Computed values

amorphous SiO2 with 4.1×10¹⁴ OH/cm², reaction O-H* + Hf(NO3)4 → O-Hf(NO3)3* + HNO3 at a full inhibitor layer of (dimethylamino)trimethylsilane (bound by SiMe3(NMe2) + H* → SiC3H9* + C2H7N; 2.8 per nm²), less one molecule per cell,, supercell area of 1.45 nm² | rev-vdW-DF2//r2SCAN+rVV10 (remark: not checked against measurements; one patch of a glass that a learned potential made; the slab has a lower form) | TS energy relative to separated reactants: -0.41 eV | E_TS − E_IS, with the adsorbed state as initial state (IS): 0.36 eV | increase in TS energy caused by the inhibitor, relative to the uninhibited surface, each at its best site: -0.17 eV | ΔE_rxn (separated reactants → adsorbed products): -0.45 eV | reaction energy from the separated reactants to the separated products: 0.27 eV
amorphous Si3N4, surface groups: 4.3 NH2/nm² + 4.3 NH/nm², reaction [C2H2N3]* + Mo(CO)6 → [C2H2N3]Mo(CO)5* + CO at a full inhibitor layer of 1,2,4-triazole (bound by triazole + NH2* → C2H2N3* + NH3; 3.4 per nm²), less one molecule per cell,, supercell area of 1.16 nm² | r2SCAN+rVV10 (remark: not checked against measurements; its edge-sharing tetrahedra may be unusually reactive; one patch of a glass that a learned potential made; the slab has a lower form) | TS energy relative to separated reactants: 0.61 eV | E_TS − E_IS, with the adsorbed state as initial state (IS): 1.33 eV | ΔE_rxn (separated reactants → adsorbed products): -0.22 eV | reaction energy from the separated reactants to the separated products: 0.05 eV